Formula  Symmetry  Functional  Remark  Mean distance to the nearest neighbour [Å]  Mean distance from the Ga site to its 6 nearest neighbours [Å]
K2AgGaF6  Fm-3m  DFT-PBEsol  doubtful  2.171  1.903